DFT results

Calculations on hexagonal NbTi2GeC2 in P63/mmc, no. 194 with PBEsol yield a computed energy gap of 0.00 eV.

With r2SCAN, we obtain for LiBeH2(BH4) in C2 a computed energy gap of 4.93 eV.

With r2SCAN, we obtain for rhombohedral ZrSc2P2H2 in R-3m, no. 166 a computed energy gap of 0.00 eV.

Calculations on tetragonal SrSnO3 in I4/mcm with DD-r2SCANH with spin-orbit coupling yield a computed energy gap of 4.72 eV. When SrSnO3 (orthorhombic perovskite, Pnma) is measured, the band gap is 4.27 eV (indirect).

Calculations on tetragonal AuBr in P42/ncm, no. 138 with HSE06 with spin-orbit coupling yield a computed energy gap of 2.33 eV.

Calculations on hexagonal AgSm3SiSe4S3 in P63, no. 173 with r2SCAN+rVV10 (remark: 4f levels left out) yield a computed energy gap of 2.00 eV.

With HSE06, we obtain for rhombohedral YP3 in R-3m, no. 166 a computed energy gap of 0.27 eV.

With r2SCAN+rVV10, we obtain for tetragonal MgBaSiH in P4/nmm, no. 129 a computed energy gap of 0.00 eV.

With HSE06, we obtain for monoclinic UPbO2F4 in C2/m, no. 12 a computed energy gap of 4.10 eV.

Calculations on hexagonal Ta6Ba3Si4O26 in P-62m, no. 189 with HSE06 yield a computed energy gap of 4.65 eV.

With r2SCAN+rVV10, we obtain for orthorhombic PbSr2O3 in Immm, no. 71 a computed energy gap of 2.53 eV.

Calculations on hexagonal YLiC in P-6m2, no. 187 with HSE06 yield a computed energy gap of 0.00 eV.